With the study of a defect (r2SCAN, against HSE06's band edges), we obtain for Mg on P's site in beta-CdP2 (P43212) a defect formation enthalpy at mid-gap E<sub>F</sub> under the growth conditions most favourable to the defect of 2.68 eV and a formation energy of the defect on its preferred site (Fermi level at midgap, most favourable chemical potentials) of 2.68 eV.